Computed values

| Crystal | Space group | Case | Method | Remark | Result |
|---|---|---|---|---|---|
| H-terminated InP(001)-(2×2) | - | neutral Se atom on P's site, every dimer bearing a single H, lateral cell area of 1.39 nm² | r²SCAN+rVV10 | this method missed its lab check; includes a rearrangement of the surface | segregation energy from the ninth atomic layer to the top atomic layer (a covered site) (negative if favourable) -0.02 eV |
| AlH2(pentane-2,4-dionate) adsorbed on Al-terminated Ni2Al3(10-11) | - | acac: acetylacetonate | optB88-vdW//rev-vdW-DF2 | the same calculation in rev-vdW-DF2 missed its lab check; a bond is so stretched that an adsorbate may be little more than its pieces | adsorption energy (negative values indicate binding) -3.11 eV; energy of formation from Al(s), CH4(g), H2O(g) and H2(g) 0.78 eV |
| hydroxylated (010) surface of β-Ga2O3 with OH densities of 5.8 nm⁻² (terminal) and 5.8 nm⁻² (bridging) | - | Cl atom (bonded to Ga of the surface; accepting 3 H bonds from O) of reacted SiMe3Cl (split into C3H9Si (on O) and Cl (on Ga)), coverage = 0.73/nm2 | r²SCAN+rVV10 | other products may be lower | Cl–Ga(surf) bond length 2.49 angstrom; minimum H···A hydrogen-bond distance with this atom as acceptor A and O as donor 2.21 angstrom; z − z(top heavy atom of the adsorbate-free surface) 0.1 angstrom |
| cubic O3Y2 | Ia-3 | nitrogen substitutional on oxygen complexed with a nitrogen substitutional on oxygen, charge +1, spin 1/2, about C2 symmetry, nucleus: O with 4 Y at 2.24 to 2.33 Å, 2.97 Å from the atom with the most spin, mean of 2 alike | PBEsol on HSE06 geometries | - | isotropic ¹⁷O hyperfine constant A_iso 0.43 MHz; anisotropic part b of the ¹⁷O hyperfine interaction (A∥ = a_iso + 2b) -0.14 MHz; ¹⁷O quadrupolar coupling constant CQ -1.08 MHz; site spin magnetisation (Voronoi-cell integration) -0.001 electrons |
| migration of Sc atoms through the bulk rhodium lattice | - | - | PBEsol | the same calculation in r2SCAN missed its lab check | relative stability of substitutional Sc (energy above the lowest-energy Sc state there) 0.00 eV; excess energy of the Sc_Rh–V_Rh defect complex over the most favorable Sc state there 1.92 eV |
| H/Si(111) at 1 ML on top Si sites with 5.2 H atoms per nm² swapped for F | - | one impact of a neutral 25 eV Ar atom, impinging along the normal, aimed 0.1 Å from the highest Si, with the line 0.10 Å from an H atom 1.5 Å over the top and 0.10 Å from an Si atom in the top level, surface at 0 K, depths below the host's highest atom (above it negative) | r²SCAN molecular dynamics | one trajectory, not a mean | projectile–nearest-atom separation at 35.3 fs 1.96 angstrom; projectile–nearest-atom separation at 46.9 fs 2.00 angstrom; projectile–nearest-atom separation at 114.7 fs 3.20 angstrom; projectile–nearest-atom separation at 195.7 fs 2.86 angstrom; projectile–nearest-atom separation at 249.7 fs 3.21 angstrom; projectile–nearest-atom separation at 291.7 fs 3.81 angstrom |
| hydroxylated (110) face of rutile SnO2 with 4.7 terminal OH and 4.7 bridging OH per nm² | - | reaction O-H* + O-Sn(OMe)3* → (O)2Sn(OMe)2* + MeOH (later ligand exchange; following O-H* + Sn(OMe)4 → O-Sn(OMe)3* + MeOH; the grafted Sn is bonded to one O and one OH of the surface), 1.29 nm² simulation cell | rev-vdW-DF2//r²SCAN+rVV10 | not checked against measurements; sensitive to the slab's thickness; the starting surface has a lower form | energy of reaction to the separated products 0.89 eV; energy of reaction to the separated products, best of the sites examined 0.84 eV; ΔE(ads. products), pre-desorption reaction energy 0.13 eV; energy cost of desorbing the gaseous product from the surface 0.76 eV |
| Al(CH3)2Br adsorbed on Al-terminated D023-ZrAl3(110) | - | - | optB88-vdW//rev-vdW-DF2 | the same calculation in rev-vdW-DF2 missed its lab check; some starts fell apart, so it may be short-lived | adsorption energy (negative values indicate binding) -1.48 eV; energy of formation from Al(s), HBr(g), CH4(g) and H2(g) -1.54 eV |
| Ge(100)-(2×1) with two H atoms per dimer, one at each end | - | Si atom (in SiH3; bonded to 3 H, and to Ge of the surface) of the adsorbed product of the step Ge-H* + SiH3(NiPr2) → Ge-SiH3* + HNiPr2, coverage = 0.78/nm2 | r²SCAN ΔSCF on r²SCAN+rVV10 geometries | its lab check passed, but had no case like this; the product may have lower forms | binding energy Eb of the silicon 2p3/2 level with respect to the vacuum level of the surface without adsorbates (calibrated to one measured line) 104.75 eV |
| HfO4Zr | Pc | magnesium substitutional on hafnium complexed with a tungsten substitutional on hafnium, polar orthorhombic phase, Hf and Zr in alternate (001) planes, charge -2, spin 1, about C1 symmetry, nucleus: O with 1 W at 2.09 Å, 2 Zr at 2.16 to 2.25 Å and 1 Hf at 2.24 Å, 2.09 Å from the atom with the most spin | r²SCAN on HSE06 geometries | the sign means little, as η is near 1 | ¹⁷O quadrupolar coupling constant CQ 1.50 MHz |
| wurtzite GaN | P6_3mc | zinc substitutional on gallium complexed with a vacancy on the gallium sublattice, total magnetic moment 2 μB for q = 0 and 3 μB for q = -1, metastable configuration at q = 0 | HSE06 | the same atoms are lower as another defect; may be a broken-symmetry spin state; the spin is unsure | offset ΔQ of the potential energy curve minima for charge states 0 and -1 1.77 amu^½ Å; peak atomic displacement for the 0/-1 charge-state pair 0.17 angstrom |
| O vacancy near the interface of Hf0.5Zr0.5O2/SiO2 on the (001) surface of Si | - | 0.2 Å into the Si from interface 4, the lower (001) face of Si against SiO2, at a site bonded to 2 Si | HISS | one site in one model; the same calculation in HSE06 missed its lab check | effective electron correlation energy, U_eff, of the defect in charge state -1 -1.28 eV |
| 4H-SiC | P63mc | Mg on Si's site next to interstitial C, in its lowest form at each charge | HSE06 | not checked against measurements | hydrostatic strain-induced shift in formation energy for charge state q = 0 at ΔV/V = -1.5% 379 meV; hydrostatic strain-induced shift in formation energy for charge state q = 0 at ΔV/V = +1.5% -374 meV; E_form(ε_biax = +2%) − E_form(ε_biax = 0), (001) plane, q = 0 -958 meV; strain-induced shift in formation energy for the lowest-energy defect orientation, uniaxial stress along [100], -1% strain, q = 0 113 meV; strain-induced shift in formation energy for the lowest-energy defect orientation, uniaxial stress along [100], +1% strain, q = 0 -301 meV |
| layered hexagonal AlN co-doped with 16.7 cat% Mg and 16.7 cat% Ti, held flat | - | lattice-matched in plane to wurtzite (0001), biaxially strained by -3%, one SQS supercell (Al32Mg8Ti8N48) | r²SCAN+rVV10 | - | average effective coordination number of Al 3.2; mean bond length of aluminum atoms 1.774 angstrom; average effective coordination number of Mg 3.5; mean bond length of magnesium atoms 1.901 angstrom; average effective coordination number of Ti 3.5; mean bond length of titanium atoms 1.845 angstrom |
| amorphous Al2O3 between Mo(110) electrodes | - | model's only Al atom bonded to three O and one Mo in the amorphous Al2O3 in a stack | PBEsol on r²SCAN geometries | atoms' shifts narrowly missed their lab check; one small model of the interface; the stack has a lower, rebuilt form; the shift's zero is unsure by a few tenths of an eV; the frozen core made Al's shifts 12% off in test molecules | initial-state Al 2p binding-energy shift (relative to the mean line 3 to 5.5 Å from the metal in the amorphous Al2O3) -0.09 eV |
| interstitial O in amorphous In2O3 | - | at a site where it rests at charge 0 as a peroxide ion, with O bonded to In at 2.20 Å, In at 2.49 Å, In at 2.58 Å, In at 2.65 Å, and O bonded to In at 2.21 Å, In at 2.27 Å, In at 2.31 Å | HSE06 | a learned potential made the glass; not checked against measurements, and a related check on crystals missed; one site in one model | charge-state transition level (0/2-) referenced to the VBM 1.39 eV |
| Si on Hf's site near the interface of amorphous HfO2 on amorphous SiO2 | - | 0.3 Å into the amorphous HfO2 from interface 2, at a site bonded to 7 O | HISS | one site in one model; a metastable level in HSE06; not converged with the cell's size; the same calculation in HSE06 missed its lab check | (-1/-2) charge transition level above the VBM of amorphous HfO2 5.32 eV |
| amorphous indium gallium zinc oxide with an atomic ratio of In:Ga:Zn = 2:3:1 | - | O atom (neighbours Ga at 1.82 Å (which has 5 O), Ga at 1.86 Å (5 O), In at 2.07 Å (5 O); 3.01 Å from the defect) at an O vacancy (charge 0; the missing O was bonded to 1 In and 2 Ga; nearest metals Ga at 1.6 Å, Ga at 1.6 Å, In at 2.3 Å, Ga at 3.5 Å and Ga at 3.8 Å) | HSE06 ΔSCF on r²SCAN geometries | not checked against measurements; a learned potential made the glass | O 1s core-level shift (CLS) from the mean O binding energy in the pristine film -0.33 eV |
| HfO2/SiO2 on s-Si0.75Ge0.25(001) (pseudomorphic to Si) | - | O atom (bonded to 2 Si at 1.66 to 1.67 Å with an angle of 166°; 3.3 Å from the defect's centre; 2.8 Å into the amorphous SiO2 from the Si0.75Ge0.25/SiO2 interface at the channel's lower face) at a Si dangling bond (backed by two Ge and one Si) with Sb in place of the Si (charge 0; 0.2 Å into the Si0.75Ge0.25 from the Si0.75Ge0.25/SiO2 interface at the channel's lower face) in a stack | PBEsol ΔSCF on HSE06 geometries | atoms' shifts narrowly missed their lab check; one small model of the interface; the alloy is an ordered stand-in | O 1s binding energy shift with respect to the average peak position within the amorphous SiO2 on top of the channel without the defect 0.33 eV; ground-state part of the O 1s core-level binding-energy shift vs. the average line in defect-free a-SiO2 on the channel's upper face 0.72 eV; final-state (screening) part of the O 1s shift relative to the mean line inside the amorphous SiO2 on the channel's upper face without the defect -0.39 eV |
| clean GaAs(110) surface with an adsorbed Cu_3 cluster | - | minimum-energy configuration found, non-reacted with the surface | rev-vdW-DF2 | the same calculation in r2SCAN+rVV10 missed its lab check; the intact adatom is only metastable | Eb/n relative to isolated adatoms (positive = attractive) 0.53 eV |
| α-cristobalite SiO2(101) with 4.9 single silanols per nm² | - | band of the Ru-O stretch of OH bonded to Ru (mixed with the Ru-O stretch of O bonded to Ru and Si; one mode per cell) at the reacting site after the step O-Ru(C5H5)* + H2O + H2O → O-Ru(OH)* + CpH + H2O (earlier: RuCp2 binds at O-H and loses Cp as CpH), 1.6 nm² cell | rev-vdW-DF2 | such values missed their lab check in r2SCAN+rVV10; the product may have lower forms; less sure, as it couples to atoms that were held | harmonic vibrational wavenumber ν̃ 604 cm-1 |
| clean Ge(001)-(2×1) surface | - | reaction SiHCl3(g) → SiCl3* + H* (dissociative adsorption; SiCl3 goes to the Sn atom and H to the Ge atom) at neighbouring atoms of two dimers in one row (bare Ge and bare Sn), 2.56 nm² simulation cell | rev-vdW-DF2//r²SCAN+rVV10 | r2SCAN+rVV10 missed its lab check on barriers | activation energy from the adsorbed state 0.65 eV; ΔE‡ measured from the infinitely separated reactants 0.27 eV; ΔE‡_rev 1.10 eV; overall kinetic barrier (largest cumulative energy climb between any state and a later one) 0.65 eV |
| SiF2 adsorbed on the Si-terminated HfSi(210) surface (b < c < a) | - | - | detailed balance with unit sticking on r²SCAN+rVV10//rev-vdW-DF2 | the same calculation in rev-vdW-DF2 missed its lab check on binding energies | log10 of the desorption rate constant in s⁻¹ at 200 °C -5.9; log10 of the desorption rate constant in s⁻¹ at 300 °C -2.0; log10 of the desorption rate constant in s⁻¹ at 400 °C 0.8 |
| orthorhombic HfO2 | Pca2_1 | strontium substitutional on hafnium complexed with a tantalum substitutional on hafnium, charge -2, spin 1/2, about C1 symmetry, nucleus: Sr with 8 O at 2.27 to 3.05 Å, part of the defect, 3.7 Å from the atom with the most spin | r²SCAN on HSE06 geometries | the electron may be partly the host's own; the isotropic part lacks core polarization | a_iso(⁸⁷Sr) -0.08 MHz; b(⁸⁷Sr) (hyperfine convention A∥ = a + 2b) -0.09 MHz |